alpha-Al2O3 (R-3c, #167), Cl–H complex (Cl_O–H_i), charge +1, spin 1/2, about C1 symmetry, nucleus: Al with 5 O at 1.78 to 2.04 Å, 1 H at 1.83 Å and 1 Cl at 2.26 Å, 1.83 Å from the atom with the most spin by HSE06 (remark: this charge is never the stable one) => ²⁷Al quadrupolar coupling constant -4.56 MHz, η_EFG 0.84, net spin within the atom's Voronoi cell 0.010 electrons, integrated s spin density inside the atomic PAW sphere -0.003 electrons, p contribution to the site's PAW-sphere spin magnetisation 0.005 electrons, atomic d spin population ρ_d (PAW sphere) 0.011 electrons
wurtzite AlN (P6_3mc, #186), As atom occupying a N lattice site (As_N), charge +1, spin 1/2, about C3v symmetry, nucleus: Al with 3 N at 1.85 to 1.88 Å and 1 As at 2.27 Å, 2.27 Å from the atom with the most spin, mean of 3 alike by DD-PBE0 on HSE06 geometries => ²⁷Al quadrupolar coupling constant 6.93 MHz, net spin within the atom's Voronoi cell 0.013 electrons